Calculated properties

formula & case & functional & remark & result \\
\hline
clean α-Al$_{2}$O$_{3}$(0001) surface & surface Al atom (bonded to 3 O, and to Cl of the adsorbate; 0.5 Å above the adsorbate-free surface's top heavy atom) beside reacted SiH3Cl (split into SiH3 (on O) and Cl (on Al)), 0.73 nm⁻² coverage & PBEsol ΔSCF on r2SCAN+rVV10 geometries & its lab check passed, but had no case like this; other products may be lower & Al 2p3/2 chemical shift referenced to the substrate's own Al 2p3/2 line -0.73 eV \\
NiAl(110) (clean surface) & surface Al atom (bonded to 6 Ni and 4 Al, and to Cl of the adsorbate; level with the adsorbate-free surface's top heavy atom; one of 4 alike) beside reacted Cl2 (split into 2 × Cl (on Al and Ni)), 1.08 nm⁻² coverage & PBEsol ΔSCF on r2SCAN+rVV10 geometries & its lab check passed, but had no case like this; other products may be lower & Al 2p3/2 chemical shift referenced to the substrate's own Al 2p3/2 line 0.20 eV \\
RuAl(110) (clean surface) & surface Al atom (bonded to 6 Ru and 4 Al, and to I of the adsorbate; 0.1 Å below the adsorbate-free surface's top heavy atom; one of 2 alike) beside intact adsorbed SiI4, 1.00 nm⁻² coverage & RPBE ΔSCF on r2SCAN+rVV10 geometries & its lab check passed, but had no case like this; at best metastable, as a reacted form is lower & Al 2p3/2 chemical shift referenced to the substrate's own Al 2p3/2 line 0.30 eV \\
non-crystalline SiO$_{2}$ carrying 4.1 OH per nm² of surface & Al atom (in CH3Al; bonded to C, and to 2 O of the surface) of the adsorbed product of the step O-H* + O-AlMe2* → (O)2AlMe* + CH4 (earlier: AlMe3 monomer binds at O-H and loses Me as CH4), 0.69 nm⁻² coverage & HSE06 ΔSCF on r2SCAN+rVV10 geometries & not checked against measurements; one small patch, and a learned potential made the glass; the surface is metastable, as it has a lower form; the product may have lower forms & XPS chemical shift of Al 2p3/2 with respect to Al bound to 3 C in gaseous trimethylaluminium 1.47 eV \\